Relaxed structures from a DFT study of an ordered monolayer of the thiol C11H25NS (R-SH → RS* + ½ H2, R = 11-aminoundecyl) on bare Ta(110)

They can include metastable forms, forms that only their symmetry keeps from distorting, and reference structures, such as a clean host or a free molecule. Many lattices were held, and may come from another functional. Learned potentials proposed many of the starting structures, and made any amorphous part.

A slab (22 C, 48 H, 2 N, 2 S and 20 Ta atoms), relaxed in rev-vdW-DF2 with the first 10 atoms held:
94
Lattice="-6.6556 2.6893 0 -0.9508 -5.3786 0 0 0 42" pbc="T T F"
Ta -2.852 -4.034 1
Ta -6.656 -1.345 1
Ta -3.803 -1.345 1
Ta -0.951 -1.345 1
Ta -4.754 1.345 1
Ta -4.754 -2.689 3.329
Ta -1.902 -2.689 3.329
Ta -5.705 0 3.329
Ta -2.852 0 3.329
Ta 0 0 3.329
Ta -2.868 -4.074 5.611
Ta -6.635 -1.326 5.605
Ta -3.777 -1.341 5.643
Ta -0.93 -1.353 5.655
Ta -4.76 1.343 5.694
Ta -1.96 -2.844 7.869
Ta -7.48 -2.574 7.939
Ta -4.695 -2.607 7.93
Ta -2.787 -0.121 8.085
Ta -5.746 -0.017 8.06
S -0.964 -1.419 9.535
S -4.19 1.128 9.673
H -1.411 -2.835 11.413
C -0.92 -1.848 11.353
H -5.095 -1.707 11.356
C -3.923 1.528 11.461
H -3.777 -3.811 11.556
H -6.506 0.713 11.586
H -6.582 -2.546 11.801
H -1.232 0.205 11.871
C -5.488 -2.551 11.955
H -2.674 -0.811 12.005
H -4.292 0.662 12.037
C -1.588 -0.789 12.204
C -5.145 -2.397 13.442
H -4.044 -2.347 13.553
C -1.321 -0.927 13.706
H -5.433 -0.26 13.688
H -0.229 -0.949 13.882
H -5.451 -3.319 13.977
H -6.87 -1.227 14.043
H -2.549 -4.196 14.069
H -1.708 -1.896 14.078
C -5.769 -1.204 14.159
H -3.037 0.211 14.381
C -1.938 0.222 14.506
C -5.401 -1.199 15.643
H -4.298 -1.22 15.742
C -1.589 0.203 15.993
H -5.595 0.928 15.975
H -5.756 -2.141 16.105
H -0.489 0.18 16.109
H -2.741 -3.044 16.296
H -7.054 0.007 16.355
C -5.95 -0.016 16.433
H -1.958 -0.736 16.451
H -4.202 -3.96 16.674
C -3.099 -3.982 16.767
C -5.541 -0.05 17.905
H -4.438 -0.106 17.977
C -2.705 -3.988 18.244
H -5.67 2.081 18.235
H -1.602 -4.037 18.325
H -5.917 -0.984 18.368
H -2.838 -1.852 18.547
H -0.488 -1.49 18.647
H -2.129 0.463 18.72
C -6.04 1.148 18.706
C -3.21 -2.778 19.03
H -4.314 -2.726 18.967
C -5.612 1.121 20.173
H -4.509 1.059 20.236
H -1.673 -2.905 20.54
C -2.773 -2.794 20.496
H -6.674 -2.121 20.503
H -5.993 0.192 20.644
H -2.748 -0.646 20.776
H -0.556 -0.301 20.892
H -3.183 -3.689 21.002
C -6.11 2.327 20.963
H -4.273 -1.414 21.24
C -3.173 -1.54 21.27
C -5.716 2.302 22.444
H -5.565 -3.047 22.536
H -1.632 -1.837 22.748
C -2.702 -1.566 22.722
H -6.031 1.335 22.884
H -6.89 -1.097 22.961
H -1.6 -4.688 23.185
H -3.241 -2.369 23.266
N -7.231 -2.01 23.271
N -2.835 -0.237 23.345
H -3.81 0.078 23.299
H -2.603 -0.289 24.341

A slab (22 C, 48 H, 2 N, 2 S and 20 Ta atoms), relaxed in rev-vdW-DF2 with the first 10 atoms held:
94
Lattice="-6.6556 2.6893 0 -0.9508 -5.3786 0 0 0 42" pbc="T T F"
Ta -2.852 -4.034 1
Ta -6.656 -1.345 1
Ta -3.803 -1.345 1
Ta -0.951 -1.345 1
Ta -4.754 1.345 1
Ta -4.754 -2.689 3.329
Ta -1.902 -2.689 3.329
Ta -5.705 0 3.329
Ta -2.852 0 3.329
Ta 0 0 3.329
Ta -2.866 -4.025 5.642
Ta -6.66 -1.38 5.603
Ta -3.784 -1.317 5.648
Ta -4.753 1.339 5.644
Ta -0.936 -1.338 5.677
Ta -1.891 -2.734 7.922
Ta -5.816 -0.115 7.861
Ta -7.577 -2.664 7.977
Ta -4.672 -2.619 8.032
Ta -2.763 0.102 7.997
S -5.049 1.436 9.571
S -3.181 -1.606 9.797
H -1.235 -2.414 11.019
C -2.262 -2.168 11.338
C -4.924 1.389 11.414
H -5.458 -1.876 11.542
H -3.921 0.974 11.597
H -2.766 -3.093 11.668
H -5.675 0.656 11.752
H -1.882 -0.14 11.905
C -6.033 -2.639 12.099
H -7.091 -2.318 12.074
C -2.324 -1.048 12.362
H -3.386 -0.812 12.558
H -4.451 -3.026 13.516
C -5.521 -2.741 13.542
H -0.572 -1.564 13.548
C -1.639 -1.321 13.702
H -5.202 -0.62 13.86
H -2.258 -4.609 14.124
H -5.087 1.805 14.058
H -2.094 -2.208 14.185
C -5.674 -1.475 14.382
H -6.746 -1.218 14.48
C -1.773 -0.104 14.622
H -2.846 0.149 14.726
H -3.978 -1.878 15.663
C -5.051 -1.628 15.77
H -6.746 2.173 15.926
C -1.166 -0.272 16.013
H -4.735 0.478 16.15
H -5.511 -2.497 16.282
H -1.819 -3.54 16.373
H -1.634 -1.14 16.517
C -5.199 -0.393 16.655
H -6.272 -0.144 16.763
C -2.29 -4.404 16.881
H -3.367 -4.158 16.955
H -3.502 -0.804 17.938
C -4.578 -0.563 18.04
H -7.281 -2.092 18.214
C -1.705 -4.543 18.285
H -4.286 1.546 18.424
H -5.037 -1.437 18.542
H -1.427 -2.429 18.639
H -1.22 -0.033 18.791
C -4.747 0.67 18.924
H -5.824 0.909 19.016
C -1.894 -3.295 19.148
H -2.972 -3.057 19.22
H -3.063 0.311 20.241
C -4.148 0.516 20.321
H -6.885 -1.001 20.469
C -1.303 -3.434 20.551
H -4.88 -2.747 20.74
H -4.589 -0.377 20.808
H -0.96 -1.32 20.895
H -1.774 -4.29 21.072
C -4.388 1.737 21.205
H -5.473 1.943 21.262
C -1.453 -2.172 21.4
H -2.525 -1.903 21.48
H -3.703 -3.867 22.619
C -4.806 -3.79 22.634
H -6.471 0.026 22.712
C -0.864 -2.323 22.798
H -4.223 0.632 23.057
H -1.41 -3.125 23.338
H -4.784 -1.83 23.264
H -6.208 -2.615 23.548
N -0.859 -1.032 23.511
N -5.187 -2.723 23.561
H -1.812 -0.657 23.559
H -0.565 -1.168 24.483

A slab (22 C, 48 H, 2 N, 2 S and 20 Ta atoms), relaxed in rev-vdW-DF2 with the first 10 atoms held:
94
Lattice="6.6556 5.3786 0 -3.8032 2.6893 0 0 0 42" pbc="T T F"
Ta -1.902 1.345 1
Ta 0.951 1.345 1
Ta 0 4.034 1
Ta 2.852 4.034 1
Ta 1.902 6.723 1
Ta 0 0 3.329
Ta -0.951 2.689 3.329
Ta 1.902 2.689 3.329
Ta 0.951 5.379 3.329
Ta 3.803 5.379 3.329
Ta -1.894 1.345 5.627
Ta 0.934 1.31 5.597
Ta 2.845 4.036 5.632
Ta 0.02 4.068 5.612
Ta 1.898 6.714 5.697
Ta 1.842 2.598 7.889
Ta -0.895 2.777 7.897
Ta -3.766 2.714 7.975
Ta 3.819 5.382 7.981
Ta 0.902 5.357 8.061
S 2.603 4.092 9.627
S -1.577 1.266 9.688
H 0.345 0.908 11.065
C -0.724 0.991 11.33
H 4.111 3.603 11.397
C 3.022 3.767 11.412
H 2.525 2.815 11.66
H 5.575 5.404 11.722
H -0.73 3.094 11.772
H 2.906 5.864 11.903
C -0.974 2.144 12.288
C 2.635 4.891 12.358
H -2.049 2.19 12.545
H 1.539 4.897 12.499
H 0.934 2.07 13.313
C -0.142 2.021 13.569
H 4.43 4.774 13.555
C 3.335 4.739 13.711
H -0.301 1.021 14.02
H 3.122 3.735 14.126
H -0.335 4.096 14.158
H 3.069 6.807 14.297
C -0.472 3.093 14.609
C 2.942 5.799 14.74
H -1.544 3.023 14.876
H 1.865 5.703 14.978
H 1.444 3.103 15.62
H 4.837 5.83 15.781
C 0.374 2.987 15.879
C 3.764 5.704 16.025
H 0.275 1.966 16.299
H 3.669 4.682 16.443
H 0.069 5.03 16.531
H -3.218 2.366 16.669
C -0.003 4.008 16.954
C 3.365 6.722 17.092
H -1.065 3.871 17.235
H 2.299 6.58 17.357
H 1.932 4.063 17.928
H -1.369 1.414 18.087
C 0.87 3.918 18.207
C 4.223 6.635 18.355
H 0.806 2.894 18.626
H 4.166 5.607 18.764
H 0.541 5.953 18.874
H -2.785 3.282 19.022
C 0.488 4.927 19.291
C -2.835 2.256 19.439
H -0.57 4.773 19.58
H 2.76 7.474 19.715
H 2.43 4.994 20.252
H -0.901 2.332 20.398
C 1.371 4.841 20.537
C -1.959 2.18 20.69
H 1.316 3.813 20.946
H 4.647 6.539 21.12
H 4.89 4.187 21.245
H 1.451 1.526 21.3
C 0.985 5.842 21.625
C -2.337 3.206 21.76
H 3.718 3.026 21.878
H -3.364 3.018 22.129
H -0.331 3.339 22.545
H 2.886 5.878 22.665
C -1.359 3.227 22.941
C 1.82 5.7 22.895
H 1.748 4.646 23.251
H -1.379 2.253 23.465
H 2.047 2.491 23.463
N -1.581 4.287 23.934
N 1.399 6.676 23.911
H 4.29 3.706 24.286
H 1.38 1.404 24.484
H 2.045 6.654 24.704

A slab (11 C, 24 H, 1 N, 1 S and 12 Ta atoms), relaxed in rev-vdW-DF2 with the first 6 atoms held:
49
Lattice="4.754 2.6893 0 -3.8032 2.6893 0 0 0 42" pbc="T T F"
Ta -1.902 1.345 1
Ta 0.951 1.345 1
Ta 0 4.034 1
Ta 0 0 3.329
Ta -0.951 2.689 3.329
Ta 1.902 2.689 3.329
Ta 0.927 1.307 5.634
Ta 0.027 4.068 5.634
Ta -1.901 1.344 5.676
Ta 1.836 2.589 7.903
Ta -0.879 2.783 7.909
Ta 4.75 2.689 8.08
S 2.796 4.07 9.56
H 1.677 2.133 11.354
C 2.916 3.889 11.407
H -0.859 0.721 11.577
H -1.807 2.223 11.818
H 0.817 3.598 11.84
C 1.774 3.054 11.964
H 0.742 0.929 13.4
C 2.003 2.688 13.433
H 2.963 2.141 13.523
C 0.883 1.832 14.026
H -0.075 2.387 13.973
H 2.124 3.608 14.039
H 0.817 5.041 15.436
C 1.151 1.406 15.47
H -1.699 3.533 15.512
C 0.035 0.553 16.074
H -0.916 1.122 16.051
H 1.307 2.306 16.097
H -2.532 2.215 17.523
C -3.48 2.79 17.505
H -0.031 3.752 17.465
H 0.501 0.989 18.143
H 3.015 2.525 18.102
C 0.156 4.633 18.112
H -0.882 2.449 19.492
H 1.378 3.564 19.539
C 0.445 4.161 19.537
H 2.171 1.232 20.121
C -0.694 3.334 20.133
H 0.652 5.034 20.187
H -1.776 1.311 21.547
H 0.499 2.257 21.583
C -0.429 2.87 21.561
N -1.605 2.162 22.093
H -0.245 3.75 22.203
H -1.429 1.853 23.052

A slab (11 C, 24 H, 1 N, 1 S and 12 Ta atoms), relaxed in rev-vdW-DF2 with the first 6 atoms held:
49
Lattice="4.754 2.6893 0 -3.8032 2.6893 0 0 0 42" pbc="T T F"
Ta -1.902 1.345 1
Ta 0.951 1.345 1
Ta 0 4.034 1
Ta 0 0 3.329
Ta -0.951 2.689 3.329
Ta 1.902 2.689 3.329
Ta 0.924 1.309 5.634
Ta 0.024 4.07 5.635
Ta -1.9 1.344 5.675
Ta 1.83 2.594 7.903
Ta -0.884 2.786 7.91
Ta 0.955 5.372 8.081
S 2.913 3.987 9.561
H 1.442 2.304 11.369
C 2.7 4.046 11.408
H -2.83 2.123 11.574
H -1.098 1.724 11.819
H 3.114 1.966 11.83
C 2.29 2.693 11.968
H 0.636 1.024 13.429
C 1.893 2.787 13.443
H 1.066 3.517 13.549
C 1.458 1.447 14.04
H 2.734 3.198 14.036
H -1.511 3.41 13.968
C 0.999 1.56 15.494
H 0.707 5.164 15.485
H 0.161 2.283 15.557
H 1.815 1.993 16.105
H -2.399 2.197 16.058
C -3.241 2.916 16.104
C 0.079 0.35 17.549
H -0.229 3.97 17.546
H -0.763 1.07 17.595
H 1.422 3.67 18.099
H 0.884 0.793 18.168
C 0.588 4.398 18.16
H -1.263 2.843 19.548
C 0.124 4.514 19.613
H 3.143 2.604 19.688
H 0.365 2.416 20.095
C -0.418 3.197 20.168
H 0.971 4.852 20.243
C -0.882 3.301 21.615
H 2.173 1.422 21.703
H -0.88 1.258 21.904
N -1.522 2.045 22.043
H -0.015 3.597 22.245
H -1.74 2.071 23.042

A slab (11 C, 24 H, 1 N, 1 S and 12 Ta atoms), relaxed in rev-vdW-DF2 with the first 6 atoms held:
49
Lattice="4.754 2.6893 0 -3.8032 2.6893 0 0 0 42" pbc="T T F"
Ta -1.902 1.345 1
Ta 0.951 1.345 1
Ta 0 4.034 1
Ta 0 0 3.329
Ta -0.951 2.689 3.329
Ta 1.902 2.689 3.329
Ta 0.93 1.305 5.634
Ta 0.03 4.067 5.635
Ta -1.898 1.341 5.676
Ta 1.839 2.586 7.903
Ta -0.875 2.78 7.908
Ta 0.954 5.373 8.078
S 2.859 4.021 9.561
H 0.383 1.172 11.318
C 2.985 3.835 11.406
H 2.825 2.757 11.581
H -0.331 2.709 11.798
H 2.139 4.396 11.838
C -0.424 1.614 11.936
C -0.234 1.232 13.406
H 1.93 1.262 13.359
H 4.425 2.821 13.509
H 1.202 2.777 13.907
H -1.054 1.66 14.016
C 1.111 1.674 13.982
C 1.31 1.242 15.434
H -0.328 3.971 15.4
H -2.583 2.829 15.503
C 2.65 1.677 16.026
H 2.736 2.781 15.971
H 0.486 1.647 16.054
H 1.209 3.971 17.436
H -1.036 2.808 17.523
C -0.955 3.912 17.471
H 4.261 2.765 18.031
H 2.02 1.612 18.096
C 0.382 4.349 18.07
H 2.75 3.954 19.446
H 0.516 2.766 19.534
C 0.589 3.872 19.507
H -2.751 2.716 20.123
H -0.239 4.239 20.144
C 1.929 4.299 20.106
H -0.531 1.211 21.411
H 2.032 2.648 21.491
C 2.167 3.748 21.517
N -1.275 1.347 22.101
H 1.398 4.136 22.207
H -1.216 2.317 22.419

A slab (22 C, 48 H, 2 N, 2 S and 28 Ta atoms), relaxed in rev-vdW-DF2 with the first 14 atoms held:
102
Lattice="-9.5081 2.6893 0 -0.9508 -5.3786 0 0 0 42" pbc="T T F"
Ta -2.852 -4.034 1
Ta -9.508 -1.345 1
Ta -6.656 -1.345 1
Ta -3.803 -1.345 1
Ta -0.951 -1.345 1
Ta -7.606 1.345 1
Ta -4.754 1.345 1
Ta -7.606 -2.689 3.329
Ta -4.754 -2.689 3.329
Ta -1.902 -2.689 3.329
Ta -8.557 0 3.329
Ta -5.705 0 3.329
Ta -2.852 0 3.329
Ta 0 0 3.329
Ta -2.867 -4.064 5.636
Ta -6.671 -1.384 5.606
Ta -9.498 -1.313 5.616
Ta -3.787 -1.316 5.635
Ta -0.946 -1.346 5.664
Ta -7.606 1.346 5.696
Ta -4.757 1.346 5.66
Ta -1.972 -2.799 7.912
Ta -10.321 -2.574 7.928
Ta -4.67 -2.586 7.92
Ta -5.845 -0.131 7.885
Ta -7.537 -2.673 7.988
Ta -8.633 -0.018 7.974
Ta -2.86 0.002 8.071
S -1.011 -1.285 9.543
S -4.767 1.295 9.509
H -6.405 -0.38 10.933
H -2.246 -3.204 11.181
C -4.804 1.003 11.348
C -0.839 -1.592 11.377
H -3.92 0.369 11.527
H -9.394 0.547 11.459
H -5.604 -3.4 11.835
C -6.09 0.298 11.754
C -2.008 -2.405 11.912
H -0.728 -0.605 11.858
H -6.905 1.038 11.863
H -2.913 -1.77 11.967
H -7.579 -1.84 12.544
H -5.112 -1.263 12.866
H -3.262 -4.525 13.007
C -5.926 -0.528 13.03
H -0.845 -3.721 13.169
C -1.716 -3.045 13.274
C -7.202 -1.274 13.42
H -7.993 -0.541 13.671
C -2.914 -3.836 13.802
H -5.594 0.108 13.871
H -3.759 -3.144 13.988
H -1.42 -2.273 14.012
H -7.731 1.859 14.194
H -6.216 -2.969 14.331
C -6.992 -2.223 14.599
H -3.292 -0.671 14.709
H -0.858 0.016 14.862
C -8.259 -2.95 15.047
C -2.634 -4.652 15.064
H -9.027 -2.204 15.326
H -6.58 -1.655 15.455
C -2.912 -0.047 15.542
H -3.726 0.669 15.774
H -2.272 -3.988 15.873
H -8.79 0.216 15.877
H -6.308 0.732 15.943
C -7.07 1.485 16.227
H -4.31 -2.285 16.369
H -1.874 -1.678 16.514
C -8.329 0.773 16.719
C -2.661 -0.941 16.758
H -9.074 1.524 17.043
H -7.58 -3.318 17.063
C -3.921 -1.679 17.211
H -4.717 -0.939 17.435
H -9.77 -1.483 17.507
H -7.303 -0.931 17.576
H -2.256 -0.339 17.594
C -8.067 -0.187 17.88
H -5.37 -3.908 17.985
H -2.933 -3.332 18.197
C -9.326 -0.915 18.347
C -3.718 -2.587 18.425
H -0.569 -2.852 18.655
H -7.633 0.38 18.726
C -5.001 -3.307 18.839
H -5.797 -2.572 19.063
H -8.302 -2.616 19.215
H -3.334 -1.987 19.274
C -9.07 -1.877 19.503
H -5.44 -0.124 19.627
N -10.294 -2.624 19.84
H -3.056 0.441 19.844
C -4.832 -4.22 20.049
H -1.504 -4.674 20.191
H -8.648 -1.308 20.36
N -5.156 0.507 20.382
H -9.155 2.085 20.59
H -4.523 -3.619 20.923
H -5.069 -0.064 21.225

A slab (22 C, 48 H, 2 N, 2 S and 28 Ta atoms), relaxed in rev-vdW-DF2 with the first 14 atoms held:
102
Lattice="8.5572 8.0679 0 -3.8032 2.6893 0 0 0 42" pbc="T T F"
Ta -1.902 1.345 1
Ta 0.951 1.345 1
Ta 0 4.034 1
Ta 2.852 4.034 1
Ta 1.902 6.723 1
Ta 4.754 6.723 1
Ta 3.803 9.412 1
Ta 0 0 3.329
Ta -0.951 2.689 3.329
Ta 1.902 2.689 3.329
Ta 0.951 5.379 3.329
Ta 3.803 5.379 3.329
Ta 2.852 8.068 3.329
Ta 5.705 8.068 3.329
Ta 1.902 6.723 5.548
Ta 0.966 1.364 5.648
Ta 6.635 9.391 5.639
Ta 0.003 4.026 5.675
Ta 2.839 4.01 5.66
Ta 4.769 6.747 5.658
Ta 3.801 9.423 5.678
Ta 3.805 5.378 7.837
Ta 0.05 0.086 7.95
Ta -1.015 2.594 7.926
Ta 1.039 5.492 7.884
Ta 2.775 7.963 7.878
Ta 1.915 2.672 8.074
Ta 5.695 8.088 8.069
S 0.1 4.022 9.551
S 3.632 9.445 9.598
H 4.913 6.757 11.03
H -2.165 4.098 11.268
H 1.784 7.843 11.275
C -0.023 4.145 11.404
C 7.03 6.749 11.427
H -1.437 2.534 11.595
H 0.109 5.217 11.629
C 5.633 6.193 11.656
H 7.127 7.799 11.747
H 0.832 3.582 11.815
C -1.365 3.608 11.859
H 4.011 8.836 11.917
H 3.074 6.248 12.672
H 3.736 4.644 12.995
H 0.028 1.118 13.09
C 5.194 6.243 13.122
C -1.635 3.805 13.35
C 3.777 5.7 13.331
H -3.094 2.218 13.446
H 5.241 7.288 13.49
H 2.249 2.192 13.605
C -3.024 3.29 13.719
H 5.904 5.672 13.752
H -0.864 3.289 13.954
H 1.179 5.822 14.375
H 1.83 4.211 14.7
C 3.309 5.795 14.784
H 6.83 8.88 14.83
C 1.891 5.27 15.021
H 3.365 6.85 15.118
C 0.402 0.767 15.187
H 7.471 7.27 15.164
H 4.015 5.241 15.434
H 0.484 1.834 15.473
C 7.546 8.332 15.473
H -2.676 2.915 15.824
H -0.686 5.406 16.134
H -0.02 3.797 16.422
C 1.452 5.384 16.483
H 4.991 8.515 16.516
C 0.045 4.852 16.754
H 1.51 6.443 16.803
H 5.628 6.898 16.827
C 7.113 8.46 16.931
H 2.177 4.84 17.121
H -1.376 1.455 17.239
C 5.692 7.952 17.165
H 7.817 7.909 17.582
H 1.301 2.233 17.889
H 3.102 8.034 18.145
H -1.805 3.323 18.167
C -0.362 4.944 18.226
C -1.755 4.377 18.499
H 3.797 6.429 18.463
H 3.498 3.309 18.559
C 5.222 8.043 18.616
H 0.38 4.393 18.839
C 3.811 7.486 18.795
H 5.255 9.096 18.959
H 5.924 7.48 19.261
H -0.385 1.495 19.608
C 1.637 1.748 19.966
H 1.881 6.086 19.99
N 0.354 1.059 20.167
C 3.307 7.55 20.231
H 1.635 2.811 20.298
N 1.919 7.06 20.306
H -1.407 3.919 20.581
H 3.317 8.598 20.58
H 4.011 6.984 20.877
H 0.055 1.111 21.143
H 1.589 7.063 21.274

A slab (22 C, 48 H, 2 N, 2 S and 28 Ta atoms), relaxed in rev-vdW-DF2 with the first 14 atoms held:
102
Lattice="0 8.0679 0 -6.6556 2.6893 0 0 0 42" pbc="T T F"
Ta -1.902 1.345 1
Ta -5.705 4.034 1
Ta -2.852 4.034 1
Ta 0 4.034 1
Ta -3.803 6.723 1
Ta -0.951 6.723 1
Ta -4.754 9.412 1
Ta 0 0 3.329
Ta -3.803 2.689 3.329
Ta -0.951 2.689 3.329
Ta -4.754 5.379 3.329
Ta -1.902 5.379 3.329
Ta -5.705 8.068 3.329
Ta -2.852 8.068 3.329
Ta -2.877 4.004 5.608
Ta -5.704 4.057 5.619
Ta -0.953 6.699 5.622
Ta -3.778 6.756 5.607
Ta -1.898 1.326 5.687
Ta -0.001 4.034 5.682
Ta -4.759 9.428 5.682
Ta -6.655 2.693 7.948
Ta -1.99 5.185 7.897
Ta -4.672 5.574 7.885
Ta -0.971 2.633 7.983
Ta -3.792 2.692 7.99
Ta -5.69 8.13 7.988
Ta -2.863 8.052 8.006
S -5.529 4.091 9.57
S -1.057 6.633 9.574
H -3.226 7.817 11.026
H -3.937 3.635 11.247
H -1.849 0.812 11.321
C -4.998 3.927 11.34
C -1.386 6.776 11.401
H -4.804 6.066 11.526
H -0.601 2.985 11.694
H -1.828 5.805 11.68
C -2.323 7.941 11.662
H -5.566 3.087 11.769
H -0.406 6.882 11.897
C -5.178 5.214 12.127
C -6.617 5.466 12.576
H -4.628 9.023 12.65
H -0.356 1.854 13.044
H -3.303 2.082 12.953
H -4.529 5.149 13.022
H -6.404 7.557 13.103
C -2.753 8.07 13.125
C -3.757 9.207 13.311
H -2.19 4.296 13.397
H -3.201 7.119 13.47
C -0.062 3.921 13.583
H -1.868 8.248 13.767
C -1.451 4.087 14.197
H -6.106 10.359 14.261
H -5.99 6.43 14.401
H -4.764 3.407 14.55
H -1.761 3.129 14.656
H -1.201 6.152 14.793
C -4.235 9.388 14.751
C -5.228 2.471 14.915
H -3.633 5.578 15.13
H -4.7 8.448 15.108
C -1.506 5.192 15.25
H -3.361 1.498 15.408
H -0.911 0.968 15.854
C -2.876 5.356 15.907
H -0.75 4.979 16.033
H -6.218 4.765 16.14
C -5.705 2.673 16.354
H -3.184 4.4 16.37
C -0.033 1.143 16.508
H -2.558 7.41 16.49
H -6.181 9.808 16.713
H -5.009 6.909 16.803
H -4.833 2.847 17.015
C -2.899 6.465 16.956
H -2.401 2.272 17.429
C -4.268 6.694 17.599
H -1.088 3.425 17.716
H -2.152 6.239 17.745
C -0.51 1.35 17.947
C -1.532 2.479 18.082
H -4.61 5.764 18.092
H -3.87 8.754 18.087
H -0.957 0.408 18.32
H -6.337 8.331 18.405
H -6.291 4.24 18.595
C -4.245 7.847 18.599
H -2.829 4.554 19.212
C -5.596 8.176 19.224
H -3.525 7.629 19.411
C -2.033 2.673 19.509
N -3.147 3.638 19.545
H -5.094 2.072 19.616
H -5.956 7.312 19.813
H -2.416 1.717 19.903
N -5.457 9.324 20.123
H -1.178 2.966 20.156
H -3.465 3.773 20.509
H -6.354 9.588 20.535
